First-principles data

OFR2 predicts that ZrNiSn half-Heusler has a ΔH_f of -0.76 eV per atom.